Calculated properties

1. am-InGaZnO4, Zn atom (with a share of the trapped electrons; neighbours O at 1.96, 1.99 and 2.11 Å; nearest metal Ga at 2.46 Å; 3.58 Å from the defect) at interstitial H (charge -1; as a hydroxyl; nearest metals In at 2.6 Å, Zn at 2.6 Å, Ga at 2.7 Å, In at 2.7 Å and In at 2.7 Å): r2SCAN ΔSCF (remark: not checked against measurements; a learned potential made the glass; metals trap two of the electrons, and in HSE06 such forms are almost never as stable as charge +1; without the cell's charged background, about 0.2 eV higher per unit of positive charge) core-level Zn 2p binding-energy shift (relative to its element's mean in the defect-free film) 0.08 eV